First-principles data

| Compound | Symmetry | Case | Theory | Remark | γ_surf [J/m²] | lab value |
|---|---|---|---|---|---|---|
| AgO | P42/mmc, no. 131 | (101) surface plane, 11.1 Å thick film | MACE-MPA-0 (machine-learned potential) | - | 0.40 | - |
| N5Sc4Y | C2/m, no. 12 | (100) surface plane, 18.8 Å thick film | PBE | - | 2.78 | - |
| CNNbTa | P3m1, no. 156 | (11-20) surface plane, 9.0 Å thick film | PET-OMAD-S (machine-learned potential) | - | 3.19 | - |
| YTiGe | P4/nmm | (100) surface, 10.0 Å film | revPBE | doubtful: it includes the strain energy of another functional's geometry | 1.55 | - |
| SiTi | Cmmm, no. 65 | (010) surface plane, 4.1 Å thick film | PBEsol | - | 1.26 | - |
| TaNb3N4 | Imm2 | (100) surface, 4.4 Å film | PBEsol | - | 2.84 | - |
| HfTiO4 | P21 | (001) surface, 5.1 Å film | SevenNet-l3i5+D3(BJ) (machine-learned potential) | - | 2.48 | - |
| MgSe2Zn | R3m, no. 160 | (11-20) surface plane, 4.1 Å thick film | RPBE | doubtful: it includes the strain energy of another functional's geometry | 0.21 | - |
| RhRu | R-3m, no. 166 | (11-20) surface plane, 5.4 Å thick film | r²SCAN | doubtful: it includes the strain energy of another functional's geometry | 2.82 | - |
| Al3P2As | I-4m2 | (100) surface, 9.9 Å film | r2SCAN+D3(BJ) | doubtful: it includes the strain energy of another functional's geometry | 1.12 | - |
| HgIn | R-3m, no. 166 | (11-20) surface plane, 9.3 Å thick film | PET-OMat-S (machine-learned potential) | - | 0.28 | - |
| NiSi2Ti | Pmn21, no. 31 | (100) surface plane, 3.8 Å thick film | PBEsol | - | 1.70 | - |
| α-quartz O2Si | - | (0001) surface plane, 5.5 Å thick film | Vashishta (force field) | - | 0.36 | O2Si (quartz, P3121): mean surface energy = 0.78 J/m² (powder) |
| anatase-type O2Zr | I41/amd, no. 141 | (110) surface plane, 5.6 Å thick film | PBEsol | - | 1.45 | O2Zr (monoclinic, P21/c): mean surface energy = 1.9 J/m² (surface enthalpy, derived from calorimetric data) |
| Au4Ti | I4/m, no. 87 | (110) surface plane, 4.6 Å thick film | LDA | doubtful: it includes the strain energy of another functional's geometry | 1.59 | - |
| KMgBi | P4/nmm | (100) surface, 4.9 Å film | BLYP | - | 0.28 | - |